First-principles data

We ran HSE06 on the Ge-S pair (GeSi–SO) in quartz (SiO2) (P3221) (charge -1, spin 1/2, about C1 symmetry, nucleus: S with 1 Si at 2.03 Å and 1 Ge at 2.39 Å, part of the defect, 2.39 Å from the atom with the most spin) (remark: a lower, rearranged state exists; the isotropic part lacks core polarization) and found that its ³³S A-tensor eigenvalue with the smallest absolute value is 16.7 MHz, its ³³S principal hyperfine coupling constant of intermediate magnitude is 16.9 MHz and its ³³S principal hyperfine coupling constant of largest magnitude is 115 MHz.